DFT results

We ran CHGNet 0.3.0 (machine-learned potential) on rhombohedral ordered Sn0.2Ge0.8 in R3m (remark: without LO-TO splitting) and found that its highest optical phonon frequency at Γ is 204 cm^-1.
When orthorhombic YLu3Zr2P6 in Amm2 is calculated with DFT-r2SCAN (remark: without LO-TO splitting), the highest optical phonon frequency at Γ is 344 cm^-1.